K2NpHfO6 (space group Fm-3m) by r²SCAN+U → abs(m_spin) on Np (SOC) 0.97 Bohr magnetons